Computed values

crystalline AlSb (F-43m) containing 6.25 Mg_Al impurities per hundred Al sites (1.1×10²¹ cm⁻³), periodic dopant array, charge state q = 0, cell fixed to the undoped r2SCAN+rVV10 lattice, no SOC | DFT-r2SCAN (remark: not checked against measurements) | conduction valley offset ΔEL from the band edge (undoped host): 0.229 eV | L-valley energy shift with respect to the CB edge due to doping: 0.059 eV | energy of the Γ valley above the CBM (undoped): 0.626 eV | change in Γ-valley energy upon doping, measured from the conduction band edge: 0.066 eV
GaSb (F-43m) with Y on 3.12% of the Ga sites (5.5×10²⁰ cm⁻³), periodic array of neutral dopants, at the undoped r2SCAN+rVV10 lattice, site symmetry 3m, no spin-orbit coupling | TASK on r2SCAN geometries (remark: not checked against measurements; another form is close in energy, and other methods may prefer it) | conduction valley offset ΔEL from the band edge (undoped host): 0.225 eV | L-valley energy shift with respect to the CB edge due to doping: -0.076 eV | energy above the CBM of the electron valley 0.81 of the way from the zone center to X, without doping: 0.684 eV | doping-induced change in the Δ-valley energy (k = 0.81 ΓX) relative to the conduction band edge: -0.240 eV